Calculated properties

We ran BEEF-vdW on nickel substituting for copper in tetragonal V₃Cu₂ (I4/mmm, #139) (1 out of 10) and found that its energy of substitution is -0.48 eV.
We ran HSE06 on tungsten substituting for vanadium in tetragonal VNi₂Ga (I4/mmm, #139) (1 out of 8) (remark: doubtful: it relaxed to a cell whose proportions differ from the given one's by over 8%) and found that its energy of substitution is 1.11 eV.
We ran LDA on a substitutional lead dopant in trigonal elemental sulfur (P3₂21, #154) (1 out of 54) (remark: doubtful: it includes the strain energy of another functional's geometry) and found that its energy of substitution is -0.06 eV.
We ran PET-OMAD-S (machine-learned potential) on tin substituting for magnesium in trigonal MgYAl₄ (P3̄m1, #164) (1 out of 6) and found that its energy of substitution is 0.22 eV.
When bismuth substituting for selenium in trigonal Nb₂Pt₃S₈Se₂ (P3̄m1, #164) (1 out of 6) is calculated with OFR2 (remark: doubtful: it includes the strain energy of another functional's geometry), the energy of substitution is 0.80 eV.
When niobium substituting for molybdenum in trigonal molybdenum mononitride (P3m1, #156) (1 out of 18) is calculated with HSE06, the energy of substitution is -2.09 eV.
When tungsten substituting for silicon in magnesium metasilicate ilmenite (1 out of 8) is calculated with HSE06 (remark: doubtful: it includes the strain energy of another functional's geometry), the energy of substitution is 4.98 eV.
We ran PET-OMat-S+D3(BJ) (machine-learned potential) on iodine substituting for sulfur in orthorhombic LuSBr (Pmmn, #59) (1 out of 8) and found that its energy of substitution is 2.04 eV.
We ran PET-OMat-S (machine-learned potential) on scandium substituting for lanthanum in orthorhombic LaY₂AlO₆ (Pmn2₁, #31) (1 out of 4) and found that its energy of substitution is -0.50 eV.
When zirconium substituting for tungsten in tetragonal W₂Rh₉Ga (P4/mmm, #123) (1 out of 8) is calculated with r²SCAN+SOC, the energy of substitution is -1.82 eV.
We ran rVV10 on phosphorus substituting for oxygen in CdI2-type nickel(IV) oxide (1 out of 18) and found that its energy of substitution is -1.35 eV.
We ran PET-OMat-S (machine-learned potential) on As substituting for Ge (site 6 of 9) in Ge9Si7 (P3m1) (1 in 27) and found that its energy of substitution is 0.22 eV.
We ran LDA on Mg substituting for Zr (next to 12 Zn and 4 Zr) in ScZr3Zn8 (P3m1) (1 in 9) (remark: doubtful: it includes the strain energy of another functional's geometry) and found that its energy of substitution is 0.53 eV.
We ran r²SCAN+rVV10 on indium substituting for palladium (site 4 of 5) in tetragonal ScZr₃Pd₁₂ (P4/mmm, #123) (1 out of 24) and found that its energy of substitution is 1.72 eV.
When selenium substituting for phosphorus in tetragonal Ba₄P₂S (I4₁/amd, #141) (1 out of 8) is calculated with MS-B86bl (remark: doubtful: it includes the strain energy of another functional's geometry), the energy of substitution is -1.08 eV.
We ran MACE-MPA-0 (machine-learned potential) on nickel substituting for aluminum in tetragonal MgLa₃Al₂ (P4/mmm, #123) (1 out of 8) and found that its energy of substitution is 0.44 eV.
We ran r²SCAN+rVV10 on zinc substituting for copper in rhombohedral BaNiCu₂ (R3̄m, #166) (1 out of 16) (remark: doubtful: it includes the strain energy of another functional's geometry) and found that its energy of substitution is -0.39 eV.
When tin substituting for bismuth in tetragonal Pt₉In₂Bi (P4/mmm, #123) (1 out of 4) is calculated with r²SCAN+SOC (remark: doubtful: it includes the strain energy of another functional's geometry), the energy of substitution is -1.75 eV.
We ran PET-OMat-S (machine-learned potential) on sodium substituting for iridium in L12 NbIr₃ (1 out of 24) and found that its energy of substitution is 3.24 eV.
When Sn substituting for W (site 2 of 3) in TaW3N4 (Pmm2) (1 in 12) is calculated with HSE06 (remark: doubtful: the cell isn't fully relaxed), the energy of substitution is 2.45 eV.
When Mn substituting for Ti (site 6 of 6) in Ti2CN (P3m1) (1 in 24) is calculated with MACE-MPA-0 (machine-learned potential), the energy of substitution is 3.42 eV.
When antimony substituting for cobalt in melilite-type Sr₂CoGe₂O₇ (1 out of 4) is calculated with HSE06 (remark: doubtful: it includes the strain energy of another functional's geometry), the energy of substitution is 4.42 eV.
When germanium substituting for phosphorus (site 5 of 8) in monoclinic In₇GaP₈ (Cm, #8) (1 out of 16) is calculated with HSE06, the energy of substitution is 1.77 eV.
We ran PBEsol on Br substituting for I in SrAcO2I (I4mm) (1 in 5) and found that its energy of substitution is -0.28 eV.